crystal	symmetry	case	theory	remark	result
Ba2GaNbO6	Fm-3m	v_{Ga}	r2SCAN with HSE06 band edges	further charges may be stable	unpaired electrons (charge +2) 1; unpaired electrons (charge -3) 0.00
MgHgSi2P4	I-4	v_{P}	r2SCAN with HSE06 band edges	further charges may be stable	unpaired electrons (charge +3) 0.00; unpaired electrons (charge +1) 0.00; unpaired electrons (charge 0) 1; unpaired electrons (charge -1) 0.00
RbBaScSi3O9	P21/c	Al on Si's site, site 4e at 0.25 0.75 0.82	r2SCAN with HSE06 band edges	further charges may be stable	unpaired electrons (charge 0) 1; unpaired electrons (charge -1) 0.00
Mg2ZnP2	P3m1	Co_{Mg}, site 1a at 0 0 0	r2SCAN with HSE06 band edges	further charges may be stable	unpaired electrons (charge +2) 1; unpaired electrons (charge 0) 3; unpaired electrons (charge -1) 2
HfMo2O8	P-31c	F on O's site, site 12i at 0.05 0.36 0.8	r2SCAN+rVV10 with HSE06 band edges	further charges may be stable	unpaired electrons (charge +1) 0.00; unpaired electrons (charge 0) 1
K3Na2SnP3	Cmce	v_{P}, site 16g at 0.16 0.22 0.6	r2SCAN+rVV10 with HSE06 band edges	further charges may be stable	unpaired electrons (charge +2) 1; unpaired electrons (charge +1) 0.00; unpaired electrons (charge 0) 1
Ba2TiSnO6	Fm-3m	Ti vacancy	r2SCAN with HSE06 band edges	-	unpaired electrons (charge +2) 0.00; unpaired electrons (charge +1) 1; unpaired electrons (charge 0) 0.00; unpaired electrons (charge -4) 0.00
IrV3O9	C2/c	vanadium-on-iridium antisite	r2SCAN with HSE06 band edges	further charges may be stable	unpaired electrons (charge +2) 0.00; unpaired electrons (charge +1) 1; unpaired electrons (charge 0) 2